DFT (r2SCAN) run on CaCuBi (P-62m) finished: cell length a = 7.314 angstrom, lattice constant c = 4.588 angstrom, density ρ = 7.326 g/cm^3, average nearest-neighbor distance ⟨d_NN⟩ = 2.960 angstrom, separation of the closest pair of atoms = 2.858 angstrom